Computed values

Calculations on FeAg9Zn2 (P4/mmm) with PET-OMat-S (machine-learned potential) (remark: without LO-TO splitting) yield a top optical phonon of 170 cm⁻¹.